Calculated properties

Compound & Functional & Remark & Result \\
\hline
SrGa$_2$Te$_4$ (010) deposited on BeS (111)B & r2SCAN+rVV10 & - & work of separation (WoS) 0.709 J/m2; d$_{min}$ (film–substrate) 2.41 Å; dipole-induced potential shift at the interface -1.55 eV \\
MgS (100) deposited on CaMg$_2$As$_2$ (0001) & r2SCAN+rVV10 & - & work of separation (WoS) 0.755 J/m2; d$_{min}$ (film–substrate) 2.54 Å; dipole-induced potential shift at the interface 0.144 eV \\
Ir (111) deposited on InN (0001)A & r2SCAN+rVV10 & this method failed a lab check: work of separation & work of separation (WoS) 3.35 J/m2 \\
P-3m1 Sc2C(0001) on P63mc GaN(11-20), fit 2 & r2SCAN+rVV10 & this method failed a lab check: work of separation & work of separation (WoS) 3.10 J/m2 \\
Fm-3m Pt(111) on Fm-3m RbI(110), fit 4 & r2SCAN+rVV10 & this method failed a lab check: work of separation & work of separation (WoS) 0.704 J/m2 \\
NiCl$_2$ (0001) deposited on InF$_3$ (01-12) & r2SCAN+rVV10 & - & work of separation (WoS) 0.244 J/m2; d$_{min}$ (film–substrate) 3.05 Å; dipole-induced potential shift at the interface -0.159 eV \\
AlP (110) deposited on GaP (110) & r2SCAN+rVV10 & - & work of separation (WoS) 2.22 J/m2; d$_{min}$ (film–substrate) 2.35 Å; dipole-induced potential shift at the interface -0.150 eV \\
SiO$_2$ (101) (P4$_1$2$_1$2) deposited on As$_2$Te$_3$ (100) & r2SCAN+rVV10 & - & work of separation (WoS) 0.804 J/m2; d$_{min}$ (film–substrate) 1.85 Å; dipole-induced potential shift at the interface 1.21 eV \\